crystal  symmetry  system  functional  remark  net magnetic moment μ [μB/atom]
FePt4  I4/m  -  LDA+SOC  -  0.72
CoIn2  Fddd  (1 0 0) surface plane, thickness t = 6.4 Å  HSE06 hybrid DFT  -  0.58
Sr2VInAl2S8  P-42m  -  SCAN  -  0.14
FeCo5  P4/mmm  (1 1 0) surface plane, thickness t = 5.2 Å  vdW-DF-C09  -  1.89
Fe4Pt2Pd3  C2/m  (1 0 0) surface plane, thickness t = 8.0 Å  DFT (PBEsol)  -  1.56
Ti3Au4Al  I4/mmm  (100) surface, 6.6 Å film  r2SCAN meta-GGA  -  0.37
IrB  -  (100) film, about 8 Å thick, with cobalt in place of the outermost iridium  DFT (PBEsol)  -  0.14
Sc2N  -  (001) film, about 7 Å thick, with titanium in place of the outermost scandium  DFT (PBEsol)  -  0.13
Ru2IrRhCo5Pt  Cm  -  vdW-DF-C09  -  0.65
TiVIn  I4mm  -  AM05  -  0.32
CeCuOS  P4/nmm  -  r2SCAN meta-GGA  -  0.25
VCr2Mn  F-43m  -  rMS-RPBEl  doubtful  0.00
CsMoO3  P2_1/m  -  DFT-LDA  -  0.20
TaCrMo4C4  P2/m  -  r2SCAN+SOC  -  0.15
FeNi2  Cmcm  (0 0 1) surface plane, thickness t = 3.5 Å  r2SCAN meta-GGA  -  1.58
MnCu2In  Fm-3m  (110) surface, 8.6 Å film  SCAN+rVV10  -  1.08
Cr5MnRh6  Cmmm  -  DFT (PBEsol)  not the ground state; doubtful  0.10
FeIrGa  P-62m  (10-10) surface plane, thickness t = 10.3 Å  r2SCAN meta-GGA  -  1.20
FeRu3Zn12  Amm2  -  r2SCAN meta-GGA  -  0.24
MnO2  Fd-3m  (001) surface, 6.0 Å film  vdW-DF2  not the ground state  0.99
epsilon-HFeO2  -  (1 0 0) surface plane, thickness t = 8.3 Å  r2SCAN+rVV10  -  1.25
KH2MnPO5  Pmn2_1  (1 0 0) surface plane, thickness t = 5.7 Å  r2SCAN meta-GGA  not the ground state  0.50
Ti4FeZn  P4/mmm  (1 1 0) surface plane, thickness t = 6.2 Å  DFT-LDA  -  0.06
Ta3V3SiGe2  P-62m  -  BLYP  -  0.35
IrF4  Fdd2  (1 0 0) surface plane, thickness t = 11.7 Å  HISS  -  0.36
MnFe2Ni3  C2/m  (1 0 0) surface plane, thickness t = 14.9 Å  r2SCAN meta-GGA  -  1.98
WCo4Al  P-3m1  (10-10) surface, 8.0 Å film  HSE06 hybrid DFT  -  1.34
Cs2LiFeCl6  -  (110) film, about 14 Å thick, with Br for the outermost Cl  DFT (PBEsol)  doubtful: the smearing may have much effect on the result  0.49
SrRhZn  -  (100) film, thickness ≈ 9 Å, indices referred to the ordered cell, Ru substituted for the outermost Rh  r2SCAN meta-GGA  -  0.18
Pb2TaRuO6  R-3  (11-20) surface plane, thickness t = 5.6 Å  DFT (PBEsol)  -  0.10
ErZn  -  (110) film, about 7 Å thick, with Lu for the outermost Er  DFT (PBEsol)  doubtful  0.42
TmIn3  Pm-3m  -  MS0  -  0.37